## Ti5Se4 [I4/m], (001)-oriented surface, 5.1 Å thick layer
BEEF-vdW results
workfunction: 3.91 eV

## Pd5SnSe2, neutral Se vacancy in a sheet, 32-atom cell
r²SCAN results
workfunction: 5.11 eV

## LaPt2PdSi2 [P-3m1], (10-10)-oriented surface, 10.9 Å thick layer
HSE results
workfunction: 4.55 eV

## Ir4Cu [I4/m], (101)-oriented surface, 9.6 Å thick layer
HSEsol results
workfunction: 4.92 eV